Compound & System & Method & Remark & lg(k$_{fwd}$/s⁻¹) at 200 °C & lg(k$_{fwd}$/s⁻¹) at 300 °C & lg(k$_{fwd}$/s⁻¹) at 400 °C & log10 of the backward rate constant in site⁻¹ s⁻¹ at 300 °C and unit coverages & Reactive sticking coefficient at 300 °C (log10) \\
\hline
surface reaction EtCpH(ads) → EtCp(ads) + H(ads) on Ru(10-15) & EtCpH: 1-ethylcyclopentadiene & harmonic transition-state theory on r²SCAN+rVV10//rev-vdW-DF2 & the same calculation in rev-vdW-DF2 missed its lab check on barriers & 8.4 & 9.3 & 9.9 & 4.1 & 0.0 \\